Ca4 Cl4 O1 S3 (C2) was studied in HSE06+D3, where its mean distance from O to its nearest neighbour equals 1.680 Å and its mean distance from S to its nearest neighbour equals 1.934 Å.